At the r²SCAN+U level, CuMg$_{30}$MnO$_{32}$ in P4/mmm, #123 shows a magnetization of 0.078 T.
At the DFT (r2SCAN) level, LaPdAg in P-62m, #189 shows a formation energy of -0.62 eV per atom.
According to DFT (r2SCAN), Ni$_3$Al$_2$ in Fdd2, #43 has a CIELAB lightness L* of 76, an a* coordinate in CIELAB color space of -1, a color parameter b* of 8 and a CIELAB chroma of 8.
According to r²SCAN+U+rVV10 shifted to the HSE06 gap, CsCrCl$_3$ in C2/c, #15 has a n(589 nm) at 20° from the a axis of 1.74, a principal refractive index at 589 nm (6° from b) of 1.75 and a n(589 nm) at 22° from c of 1.78.
According to r²SCAN+rVV10, C4H9CuNO3 in P21/c has a formation energy of -0.45 eV per atom.
According to r²SCAN+U shifted to the HSE06 gap, cubic double perovskite Sr2MnWO6 in Fm-3m has a photon energy at which the direct absorption coefficient reaches 10 μm⁻¹ of 4.51 eV, an α$_{dir}$(589 nm) of 0.00 per μm and a photovoltaic efficiency limit of a 0.5 μm film from direct optical transitions of 4.4 %.
According to DFT (r2SCAN), VWN in P4/nmm, #129 has a CIELAB lightness L* of 78, an a* coordinate in CIELAB color space of -1, a color parameter b* of -2 and a CIELAB chroma of 2.
According to DFT (r2SCAN), ThAl4C4 in I4/m has a band gap pressure coefficient of -3.2 meV/GPa, a calculated V(dE_g/dV) of 0.56 eV, a calculated V(∂E$_g$^dir/∂V) of 0.10 eV and an incompressibility K of 172 GPa.